Calculated properties

r2SCAN predicts that Y₃AlSe₆ (space group Cmc2₁) has a shear modulus of 27 GPa and a Young's modulus of elasticity of 71 GPa.
r2SCAN predicts that Li₂HfN₂ (space group P-3m1) has a shear modulus of 128 GPa and a Young's modulus of elasticity of 298 GPa.